Calculated properties

hydroxylated (0001) slab of hexagonal La2O3 bearing 10.0 OH per square nanometer of surface, reaction O-HfCl3* + H2O → O-HfCl2(OH)* + HCl (co-reactant's ligand exchange; following O-H* + HfCl4 → O-HfCl3* + HCl; the grafted Hf is bonded to one O and two OH of the surface), surface cell area 1.20 nm² | transition-state theory on RPBE//r²SCAN+rVV10 (remark: r2SCAN+rVV10 missed its lab check on barriers; a higher saddle may lie on the way; a lower path may exist; the barrier may be largely the molecule's release from another site) | log10(rate/s⁻¹) per free site from the gas at 1 Torr, 200 °C: -9.2 | log10(rate/s⁻¹) per free site from the gas at 1 Torr, 300 °C: -7.4 | log10(rate/s⁻¹) per free site from the gas at 1 Torr, 400 °C: -6.1 | log10 of the rate coefficient in s⁻¹ for crossing the barrier out of the adsorbed state at 100 °C: -5.6 | log10 of the rate coefficient in s⁻¹ for crossing the barrier out of the adsorbed state at 200 °C: -1.8 | log10 of the rate coefficient in s⁻¹ for crossing the barrier out of the adsorbed state at 300 °C: 0.6
amorphous Al2O3 with 7.2 OH per nm², reaction O-H* + Mo(NMe2)4 → O-Mo(NMe2)3* + HNMe2 (Mo(NMe2)4 = tetrakis(dimethylamido)molybdenum) at a full inhibitor layer of (dimethylamino)trimethylsilane (bound by SiMe3(NMe2) + H* → SiC3H9* + C2H7N; 2.7 per nm²), less one molecule per cell,, 1.11 nm² cell, gas at 10 Pa | transition-state theory on HSE06-D3(BJ)//r²SCAN+rVV10 (remark: not checked against measurements; its electronic state is in doubt; one patch of a glass that a learned potential made; the slab has a lower form; with estimated vibrations) | log10 of the net rate per site in s⁻¹ at 150 °C, ignoring competing reactions: -6.8 | log10 of the net rate per site in s⁻¹ at 250 °C, ignoring competing reactions: -6.4 | log10 of the net rate per site in s⁻¹ at 350 °C, ignoring competing reactions: -6.1
amorphous WO3 with an OH density of 4.1 nm⁻², as a model of native W oxide, reaction O-H* + MoO2Cl2 → O-MoO2Cl* + HCl at a full inhibitor layer of bis(dimethylamino)dimethylsilane (bound by SiMe2(NMe2)2 + 2 H* → SiC4H13N* + C2H7N; 2.0 per nm²), less one molecule per cell,, lateral cell area 1.46 nm², under 10 Pa of gas | transition-state theory on r²SCAN+rVV10 (remark: not checked against measurements; from a constrained structure, not a true saddle; one patch of a glass that a learned potential made; with estimated vibrations) | Ea(from adsorbed state, 400 °C) in the Arrhenius rate law: 0.63 eV | log10 of the pre-exponential factor for the reaction from the adsorbed state in s⁻¹ at 400 °C: 13.2 | log10 of the first-order rate constant for reaction of the adsorbed species, in s⁻¹, at 400 °C: 8.5 | decadic logarithm of the reverse reaction rate constant, k in s⁻¹, at 400 °C: 10.5 | log10 of the reactive uptake coefficient at 400 °C: 0.0
non-crystalline In-Zn oxide of metal composition In:Zn = 1:3, O atom (neighbours Zn at 1.98 Å (which has 4 O), Zn at 2.06 Å (5 O), Zn at 2.08 Å (4 O), In at 2.36 Å (4 O); 2.64 Å from the defect) at an O vacancy (charge +1; the missing O was bonded to 1 In and 3 Zn; nearest metals In at 1.9 Å, Zn at 2.0 Å, Zn at 2.1 Å, Zn at 2.3 Å and Zn at 3.4 Å) | r2SCAN (remark: not checked against measurements; a learned potential made the glass; it may ionize in a larger cell; this form is never the stable one in HSE06) | ¹⁷O a_iso: -58.9 MHz | principal ¹⁷O hyperfine coupling constant of smallest magnitude: -47.0 MHz | ¹⁷O HFC tensor principal value of intermediate magnitude: -47.3 MHz | ¹⁷O HFC tensor principal value of greatest magnitude: -82.5 MHz
an isolated pair of neutral C and Cl atoms, lowest electronic state found, the interaction energy over the bare nuclei's repulsion | scalar-relativistic r²SCAN (remark: not checked against measurements) | V(r)/[Z₁Z₂e²/(4πε₀r)] at a separation of 0.35 Å: 0.175 | V(r)/[Z₁Z₂e²/(4πε₀r)] at a separation of 0.4 Å: 0.142 | V(r)/[Z₁Z₂e²/(4πε₀r)] at a separation of 0.45 Å: 0.118 | V(r)/[Z₁Z₂e²/(4πε₀r)] at a separation of 0.5 Å: 0.0993 | V(r)/[Z₁Z₂e²/(4πε₀r)] at a separation of 0.6 Å: 0.0736 | V(r)/[Z₁Z₂e²/(4πε₀r)] at a separation of 0.7 Å: 0.0544
β-Si3N4 (0001) with surface densities of 6.0 nm⁻² for NH2 and 6.0 nm⁻² for NH, B atom (in BClH2N; bonded to N and Cl, and to N of the surface) of the adsorbed product of the step N-BCl2* + NH3 → N-BCl(NH2)* + HCl (earlier: BCl3 binds at N-H and loses Cl as HCl), adsorbate coverage of 0.67 per nm² | r²SCAN ΔSCF on r²SCAN+rVV10 geometries (remark: its lab check passed, but had no case like this; the product may have lower forms) | B 1s XPS binding energy referred to the vacuum level of the surface before adsorption and calibrated to a single measured peak: 195.19 eV
SiH3* → SiH2* + H* on the Sc/Si-terminated ScSi(010) surface (lattice constants c < a < b) | rev-vdW-DF2 | length of the breaking Si-H bond in the transition state: 1.97 Å | magnitude of the TS imaginary frequency with the slab atoms held fixed: 67 1/cm | net adsorbate charge at the transition state from Bader analysis: -1.13 e | ZPE difference between transition state and initial state: -0.10 eV
ZrOCl + Cl⁺ dissociation channel of isolated ZrOCl2⁺ | ωB97M-V//ωB97X-D3(BJ) (remark: not checked against measurements) | 0 K dissociation energy: 7.50 eV
isolated Sr⁰–Y⁰ atom pair, lowest electronic state found, unrestricted calculation | scalar-relativistic LDA (remark: unlike r2SCAN's) | excess of α over β electrons at an interatomic distance of 0.6 Å: 1 | excess of α over β electrons at an interatomic distance of 0.7 Å: 1 | excess of α over β electrons at an interatomic distance of 1 Å: 1 | excess of α over β electrons at an interatomic distance of 2.2 Å: 1 | excess of α over β electrons at an interatomic distance of 2.8 Å: 3 | excess of α over β electrons at an interatomic distance of 3 Å: 3
the gas-phase protolysis TiF4 + (CH3)3CNH2 → Ti((CH3)3CNH)F3 + HF | ωB97M-V//ωB97X-D3(BJ) (remark: this method missed its lab check on transition metals' reaction enthalpies) | ΔrH(298 K): 75.4 kJ/mol | Gibbs free energy of reaction at 100 °C and 1 bar: 80.4 kJ/mol | Gibbs free energy of reaction at 200 °C and 1 bar: 82.3 kJ/mol | Gibbs free energy of reaction at 300 °C and 1 bar: 84.0 kJ/mol | Gibbs free energy of reaction at 400 °C and 1 bar: 85.7 kJ/mol
gaseous Mo(CO)3(PMe3)⁺, doublet, cation of: tricarbonyl(trimethylphosphine)molybdenum | ωB97X-D3(BJ) | shortest center-to-ligand Mo-C distance: 1.985 Å | longest Mo–C distance from the central atom to a ligand: 2.059 Å | R_Mo–P: 2.389 Å | smallest ∠(C–Mo–C): 90 deg | max. bond angle C-Mo-C: 179 deg | smallest ∠(C–Mo–P): 85 deg
O(2×2)/Ru(0001) surface with hcp-site O at 1/4 ML coverage, C atom (bonded to O and Ru of the surface) of reacted CF (split into CO (with O from the slab, on Ru) and F (on Ru)), adsorbate coverage of 0.99 per nm² | r²SCAN ΔSCF on r²SCAN+rVV10 geometries (remark: its lab check passed, but had no case like this; other products may be lower) | C 1s core-level binding energy (CLBE, Fermi-level reference, aligned to one measured peak): 285.59 eV
polar orthorhombic (Pca21) Hf0.5Zr0.5O2 with Ge on 6.25% of the cation sites, (111) film at 0% biaxial strain, one quasi-random Hf15Zr15Ge2O64 cell | r²SCAN+rVV10 | ECN of Ge: 5.6 | mean bond length around Ge: 1.919 Å | ECN of Hf: 6.5 | mean bond length around Hf: 2.118 Å | ECN of Zr: 6.6 | mean bond length around Zr: 2.137 Å
initially unpassivated tungsten (110) surface with hydrogen adsorbed to an areal density of 3.5 atoms/nm², reaction H(g) → H(surface), surface unit cell of 0.85 nm² | rev-vdW-DF2//r²SCAN+rVV10 (remark: r2SCAN+rVV10 missed its lab check) | coverage-averaged reaction energy, 0 → this coverage: -3.17 eV
GaSb-I, F atom occupying a Sb lattice site (FSb) | HSE06 | lowest thermodynamically stable charge state: -2 e
gaseous Ge(O)Me2⁻, doublet, anion of: dimethyloxogermanium | ωB97X-D3(BJ) | R_Ge–O: 1.700 Å | r(Ge-C) (center to ligand): 2.016 Å | ∠C–Ge–C: 102 deg | C–Ge–O angle: 113 deg
CH2CHCCH* → CHCHCCH* + H* on Co/Si-terminated CoSi2(110) | optB88-vdW//rev-vdW-DF2 (remark: not checked against measurements) | reaction energy for separately adsorbed reactants and products: -0.03 eV
aminated m-HfO2(001) with 3.8 bridging NH2/nm² and 3.8 bridging OH/nm², reaction SiMe3(NMe2) → SiMe3* + NMe2* (SiMe3(NMe2) = (dimethylamino)trimethylsilane), 1.06 nm² surface unit cell | ωB97M-V//r²SCAN+rVV10 (remark: not checked against measurements; the slab has a lower form) | energy of the adsorbed products relative to the separated reactants: -0.08 eV
the gas-phase dissociation TeCl3 → TeCl2 + Cl | CCSD(T)//ωB97X-D3(BJ) (remark: not checked against measurements) | bond strength (BDE, 0 K): 1.49 eV
gas-phase dissociation HfF(NMe2)⁻ → Hf(NMe2) + F⁻ | ωB97M-V//ωB97X-D3(BJ) (remark: not checked against measurements) | 0 K dissociation energy: 3.80 eV
cubic AlAs, Ir atom occupying an Al lattice site (IrAl) | HSE06 (remark: spin-orbit coupling matters here, and is left out; less sure for a partly filled d or f shell; a charge may not be stable) | ε(+2/+1) − Ev: 0.06 eV | Ec − ε(+2/+1): 2.03 eV
amorphous In2O3, O atom (bonded to 4 In; 3.57 Å from the defect) at an O vacancy (charge +2; the missing O was bonded to 3 In; nearest metals In at 2.1 Å, In at 2.5 Å, In at 3.3 Å, In at 3.4 Å and In at 3.5 Å) | LAK on r²SCAN geometries (remark: such values missed their lab check; a learned potential made the glass; includes a lasting rearrangement of the glass) | ¹⁷O quadrupole coupling C_Q (eQV_zz/h): 1.45 MHz
a free-standing (111) film of 5 cation layers cut from polar orthorhombic (Pca21) ZrO2, polar axis c, with 1 × (3 O replaced by 2 N) on each face per 46 Å² cell | LDA on r²SCAN+rVV10 geometries (remark: not checked against measurements; it may have no barrier to the lower form; only metastable) | ΔE_vac (P+ surface minus P− surface): 0.15 eV
Co in Fm-3m, C in an interstitial position (C_i), FM, p_CH4 = p_H2 = 1 bar, compound phases excluded | PBEsol on rescaled RPBE geometries (remark: the same calculation in RPBE missed its lab check on heats of solution) | log₁₀ ceq (dissolved C atoms per host atom, T = 100 °C): -10.4 | log₁₀ ceq (dissolved C atoms per host atom, T = 400 °C): -3.4
wurtzite CdS, As atom occupying a S lattice site (AsS), growth conditions chosen to minimise the dopant's formation energy, chemical potentials of -0.1 eV (As) and -1.38 eV (S) referenced to the elements | r²SCAN+rVV10 with HSE06 band edges (remark: an unsure finite-size correction; not checked against measurements) | formation energy (charge +5, Fermi level at VBM): 0.31 eV
an isolated pair of neutral Be and Mo atoms, lowest electronic state found, classical scattering by the repulsive part of the potential, by centre-of-mass energy | scalar-relativistic MP2 (remark: not checked against measurements) | momentum-transfer cross section at 100 eV: 2.20 Å² | momentum-transfer cross section at 300 eV: 1.20 Å² | momentum-transfer cross section at 1000 eV: 0.531 Å² | momentum-transfer cross section at 3000 eV: 0.216 Å²
cubic SrTiO3, F atom occupying an O lattice site (FO), each chemical potential set to the energy per atom of the pure element | r²SCAN with HSE06 band edges (remark: not checked against measurements) | formation energy with the Fermi level at midgap: -2.12 eV | defect charge state q (EF at midgap): 1 e
Si in Fd-3m, (100) cleavage with P replacing Si atoms at the fracture plane, Γ_P = 1.69 nm⁻² (1 per 4 primitive 2D cells), cell charge q = 0, cleaved between atomic planes spaced by 1.36 Å | r²SCAN+rVV10 on r²SCAN geometries (remark: not checked against measurements) | change in unrelaxed cleavage energy per P atom with respect to the pristine crystal: -1.76 eV | ideal cleavage strength (rigid separation, estimated at the opening where the r2SCAN stress peaks): 32.2 GPa | relative change in peak traction compared with the pure crystal, estimated at the r2SCAN peak opening: -5.0 %
removal of one hydrogen atom from an isolated TiHF molecule to leave TiF | r²SCAN-D4//ωB97X-D3(BJ) (remark: not checked against measurements) | bond strength (BDE, 0 K): 2.74 eV
product complex of the gas-phase protolysis RhCp(CO)2 + N2H4 → Rh(NH2NH)(CO)2 + CpH, spin-zero state | ωB97M-V//ωB97X-D3(BJ) (remark: not checked against measurements) | enthalpy change from the free reactants at 298 K: 67.5 kJ/mol
the gas-phase ligand exchange WCl5 + AlH3 → WHCl4 + AlH2Cl | ωB97X-D3(BJ) | r_W–H (new bond in product 1): 1.68 Å | Mayer bond order (MBO) of the newly formed W–H bond in the first product: 0.93 | Hirshfeld charge of W in the first product: 0.49 e | r(Al–Cl) for the bond formed in the second product: 2.10 Å | Mayer bond order of the second product's new aluminum–chlorine bond: 1.18 | Hirshfeld charge of the aluminum atom in the second product: 0.52 e
gas-phase electron-impact dissociative ionization e + CoH(CO)3 → Co(CO)3⁺ + H + 2e | r²SCAN-D4//ωB97X-D3(BJ) (remark: not checked against measurements) | 0 K thermochemical threshold energy: 10.18 eV